compound  space group  system  method  remark  result
Li4Zn4As3P  P-43m  -  RPBE  -  hole mass (harmonic mean over directions) 0.132 m_e; energy of mixing from LiZnP and LiZnAs in the F-43m structure 3.768 meV/atom
monoclinic Sc2AlIn3N6  C2/m, #12  -  PBE  -  hole mass (harmonic mean over directions) 0.483 m_e
monoclinic ZrWN2O2  C2/m, #12  -  PBEsol  doubtful: the differences between the cells may be largely numerical noise or rounding  hole mass (harmonic mean over directions) 1.771 m_e
AlGa5P2As4  P1  -  PBEsol  -  hole mass (harmonic mean over directions) 0.145 m_e; energy of mixing from Ga3PAs2 and Al3PAs2 in the Imm2 structure 3.070 meV/atom
orthorhombic Sc4InN5  Immm, #71  -  r2SCAN  -  hole mass (harmonic mean over directions) 0.481 m_e
trigonal HgZnS2  P3m1, #156  -  PBE  -  hole mass (harmonic mean over directions) 0.205 m_e
rhombohedral Mg2HgZn2Te5  R3m, #160  -  RPBE  -  hole mass (harmonic mean over directions) 0.260 m_e
Ga3InN4  Cm  -  PBEsol  -  hole mass (harmonic mean over directions) 0.368 m_e
monoclinic Ge2Sb4SeTe7  Cm, #8  -  r2SCAN  doubtful: the gap is so narrow that the bands may be inverted  hole mass (harmonic mean over directions) 0.119 m_e
monoclinic In2Al3P2As3  Cm, #8  -  PBE+D3(BJ)  -  hole mass (harmonic mean over directions) 0.200 m_e
Ba4Sc2TaNbO12  I4/mmm  -  optB88-vdW  doubtful  hole mass (harmonic mean over directions) 1.722 m_e
AlGaB10N10As2  P1  -  GFN1-xTB (tight binding)  doubtful  hole mass (harmonic mean over directions) 3.288 m_e
rhombohedral SnBiSbTe4  R-3m, #166  -  LAK  -  hole mass (harmonic mean over directions) 0.141 m_e
r-boron nitride  R3m, #160  freestanding sheet, 2 layers  LDA  -  hole mass (harmonic mean over directions) 1.341 m_e
orthorhombic SnSiO4  C222_1, #20  -  PBEsol  doubtful  hole mass (harmonic mean over directions) 3.865 m_e; Poisson's ratio (Hill average) -0.036
tetragonal In4P3Sb  I-42m, #121  -  PBEsol  doubtful: the gap is so narrow that the bands may be inverted  hole mass (harmonic mean over directions) 0.054 m_e
Sc8InGaAl2N12  P-1  -  r2SCAN  -  hole mass (harmonic mean over directions) 0.716 m_e; energy of mixing from Sc4InAlN6 and Sc4GaAlN6 in the C2/m structure 5.517 meV/atom
triclinic Zn4Sn2SiGeN8  P1, #1  -  PBE  -  hole mass (harmonic mean over directions) 0.461 m_e
triclinic SnGeSi2O8  P1, #1  -  PBE  doubtful  hole mass (harmonic mean over directions) 2.969 m_e
rhombohedral Al3In3WO12  R3, #146  -  PBEsol  -  hole mass (harmonic mean over directions) 6.087 m_e; energy of mixing from Al6WO12 and In6WO12 in the R-3 structure 51.74 meV/atom
rhombohedral LiGaAsI  R3m, #160  -  LDA  -  hole mass (harmonic mean over directions) 0.140 m_e
K3S2O  P3  -  LDA  -  hole mass (harmonic mean over directions) 1.816 m_e
monoclinic Li4TaBiNb2O12  C2, #5  -  PBEsol  doubtful  hole mass (harmonic mean over directions) 2.167 m_e
monoclinic Si3Ge3N8  C2, #5  -  PBEsol  doubtful  hole mass (harmonic mean over directions) 1.348 m_e